{"formula": "CaB2O4", "sg": "No. 9", "xc": "r²SCAN", "electron effective mass at 6° from [101] [m_e]": 1.5, "electron effective mass at 11° from [10−1] [m_e]": 8.3, "me*[010] [m_e]": 11}
{"formula": "BiCo(PO4)2", "sg": "No. 164", "xc": "r²SCAN+U", "effective mass of electrons in the (001) plane [m_e]": 4.4, "conduction-band effective mass along c [m_e]": 12}
{"formula": "Li4AlSbO6", "sg": "C2", "xc": "r²SCAN", "me*[010] [m_e]": 0.58, "effective electron mass at 6° to the a* axis [m_e]": 0.59, "electron effective mass along a direction 6° from [001] [m_e]": 0.89}
{"formula": "RbLiCo2Br8", "sg": "No. 2", "xc": "r²SCAN+U+rVV10", "effective electron mass in the a direction [m_e]": 7.4, "effective electron mass at 23° to the b* axis [m_e]": 34, "electron effective mass at 5° from [01−1] [m_e]": 48}
{"formula": "Ca6Te5", "sg": "No. 12", "xc": "r²SCAN+rVV10", "electron effective mass at 9° from [10−1] [m_e]": 0.52, "electron effective mass at 9° from [101] [m_e]": 0.55, "me*[010] [m_e]": 0.65}
{"formula": "Mg4Se3S", "sg": "No. 31", "xc": "r²SCAN+rVV10", "conduction-band effective mass along c [m_e]": 0.23, "me*[010] [m_e]": 0.24, "effective electron mass in the a direction [m_e]": 0.24}
{"formula": "Cs2NbCl4F2", "sg": "No. 12", "xc": "r²SCAN+rVV10", "me*[010] [m_e]": 15, "effective electron mass in the a direction [m_e]": 17}
{"formula": "Rb3ScU2Se6", "sg": "No. 12", "xc": "r²SCAN+rVV10", "me*[010] [m_e]": 0.26, "effective electron mass in the a direction [m_e]": 0.27, "out-of-plane (⊥ ab) electron effective mass m* [m_e]": 0.84}
{"formula": "Tm2H4S", "sg": "R-3m", "xc": "r²SCAN", "effective mass of electrons in the (001) plane [m_e]": 0.62, "conduction-band effective mass along c [m_e]": 0.39}
{"formula": "Ba4YMo3O12", "sg": "No. 71", "xc": "r²SCAN+U", "effective electron mass in the a direction [m_e]": 0.80}
{"formula": "NaIrCl4", "sg": "No. 12", "xc": "r²SCAN+rVV10", "me*[010] [m_e]": 0.60, "effective electron mass in the a direction [m_e]": 3.8}
{"formula": "Ge2TeSe", "sg": "No. 26", "xc": "r²SCAN+rVV10", "me*[010] [m_e]": 0.21, "effective electron mass in the a direction [m_e]": 0.21, "conduction-band effective mass along c [m_e]": 0.66}
{"formula": "Cs2Tl3Cl5", "sg": "No. 12", "xc": "r²SCAN+rVV10", "me*[010] [m_e]": 0.54, "electron effective mass along a direction 2° from [001] [m_e]": 1.0, "effective electron mass at 2° to the a* axis [m_e]": 4.3}
{"formula": "GaUI4", "sg": "No. 12", "xc": "r²SCAN+rVV10", "me*[010] [m_e]": 0.42, "me* at 2° from a [m_e]": 1.2, "electron m* at 2° relative to the a–b plane normal [m_e]": 26}
{"formula": "CsNa2YCl6", "sg": "R3", "xc": "r²SCAN+rVV10", "effective mass of electrons in the (001) plane [m_e]": 17, "conduction-band effective mass along c [m_e]": 5.0}
{"formula": "CrSnF4", "sg": "C2/c", "xc": "r²SCAN+U", "effective electron mass at 10° to the a* axis [m_e]": 0.82, "electron effective mass along a direction 10° from [001] [m_e]": 0.90, "me*[010] [m_e]": 0.97}
{"formula": "NaPtAlO4", "sg": "No. 74", "xc": "r²SCAN", "me*[010] [m_e]": 1.1, "effective electron mass in the a direction [m_e]": 1.3, "conduction-band effective mass along c [m_e]": 1.7}
{"formula": "Cs2ThMo3O12", "sg": "No. 58", "xc": "r²SCAN", "effective electron mass in the a direction [m_e]": 4.5, "me*[010] [m_e]": 36}
{"formula": "Ba2Sr2Bi2S", "sg": "I4/mmm", "xc": "r²SCAN+rVV10", "effective mass of electrons in the (001) plane [m_e]": 0.21, "conduction-band effective mass along c [m_e]": 1.1}
{"formula": "K2AgClF6", "sg": "P-1", "xc": "r²SCAN", "electron effective mass at 4° from [110] [m_e]": 2.4, "electron effective mass at 7° from [101] [m_e]": 5.3, "electron effective mass at 8° from [1−1−1] [m_e]": 17}
{"formula": "MgSn(SO4)2", "sg": "No. 12", "xc": "r²SCAN", "me*[010] [m_e]": 1.1, "electron effective mass along a direction 11° from [001] [m_e]": 1.5, "effective electron mass at 11° to the a* axis [m_e]": 2.4}
{"formula": "Tl2BaO2", "sg": "R-3m", "xc": "r²SCAN+rVV10", "effective mass of electrons in the (001) plane [m_e]": 0.35, "conduction-band effective mass along c [m_e]": 0.21}
{"formula": "CaAg2V4O12", "sg": "No. 125", "xc": "r²SCAN", "effective mass of electrons in the (001) plane [m_e]": 7.7, "conduction-band effective mass along c [m_e]": 5.3}
{"formula": "YCu3O2(SeO3)2Cl", "sg": "Pmmn", "xc": "r²SCAN", "conduction-band effective mass along c [m_e]": 3.1, "effective electron mass in the a direction [m_e]": 3.2, "me*[010] [m_e]": 4.7}